When the gas-phase dissociative ionization e⁻ + SH(OiPr) → SH + OiPr⁺ (rearranged) + 2 e⁻ is calculated with B2GP-PLYP-D3(BJ)//ωB97X-D3(BJ) (remark: not checked against measurements), the 0 K thermochemical limit for the reaction is 8.14 eV.

We ran PBE0-D3(BJ)//ωB97X-D3(BJ) on the gas-phase dissociative ionization e⁻ + GeMeF2 → GeMeF⁺ + F + 2 e⁻ (remark: not checked against measurements) and found that its 0 K thermochemical limit for the reaction is 12.78 eV.